First-principles data

Q: What does r2SCAN meta-GGA give for YZrRe$_{2}$Os$_{2}$ in C2/m?
A: The bulk modulus B is 241 GPa.